According to DFT-r2SCAN, an O vacancy filled by one H in amorphous In-Ga-Zn oxide, In:Ga:Zn atomic ratio 1:1:2 (charge 0, with H bonded to Zn at 1.77 Å, In at 1.93 Å, and 2.65 Å from the nearest O) (remark: a learned potential made the glass) has a Bader charge of H of -0.46 e.
According to RPBE, H at an interstitial site (Hᵢ) in Co (Fm3̄m) (ferromagnetic, most stable site, H next to 6 Co) has a Bader charge of H of -0.28 e, a Bader volume of H of 2.8 Å³, a magnetic moment of H of 0.02 μB and a change in total magnetic moment from the perfect crystal of -0.8 μB.
At the DFT-r2SCAN level, an O vacancy holding one H in amorphous In-Ga-Sn-Zn oxide (In:Ga:Sn:Zn = 2:1:1:2) (charge 0, with H bonded to Sn at 1.87 Å, In at 2.09 Å, and 2.55 Å from the nearest O) (remark: a learned potential made the glass) shows a Bader charge of H of -0.47 e.
According to DFT-r2SCAN, an O vacancy holding one H in amorphous Ga-Zn oxide (Ga:Zn = 2:1) (charge 0, with H bonded to Ga at 1.67 Å, Zn at 1.79 Å, and 2.51 Å from the nearest O) (remark: a learned potential made the glass) has a Bader charge of H of -0.46 e.
According to DFT-r2SCAN, interstitial H at the intrinsic stacking fault on (111) in AlSb (F-43m) (charge +1) has a Bader charge of H (on the lowest site in the fault) of -0.56 e, a distance from H to its nearest atom (on the lowest site in the fault) of 1.776 Å, a Bader charge of H (far from the fault) of -0.56 e and a distance from H to its nearest atom (far from the fault) of 1.773 Å.
At the DFT-r2SCAN level, H at an interstitial site in amorphous In-Zn oxide (In:Zn = 2:1 at. ratio) (charge 0, with H bonded to Zn at 1.85 Å, Zn at 1.89 Å, and 2.27 Å from the nearest O) (remark: a learned potential made the glass) shows a Bader charge of H of -0.19 e.
According to DFT-r2SCAN, the H–vacancy complex in Cu (Fm3̄m) (H next to 5 Cu) has a Bader charge of H of -0.27 e and a Bader volume of H of 4.0 Å³.
At the DFT-r2SCAN level, interstitial H in a non-crystalline In-Ga-Zn mixed oxide (In:Ga:Zn = 1:2:1 by moles of metal) (charge 0, with H bonded to Zn at 1.69 Å, and 2.30 Å from the nearest O) (remark: a learned potential made the glass) shows a Bader charge of H of -0.10 e.